DFT-LDA gives Sn_Pb in tetragonal PTO (1 in 8) (remark: doubtful: it relaxed to a cell whose proportions differ from the given one's by over 8%) a theoretical maximum gap around the Fermi energy of 1.223 eV and a theoretical gap between the highest occupied and lowest unoccupied levels of 1.223 eV.

DFT (PBEsol) gives V_Ir (q = 0) (next to 10 Ir and 2 Nb) in NbIr7 [Fm-3m] (32-atom cell) a DOS within ~0.4 eV of E_F of 0.799 states/eV per atom.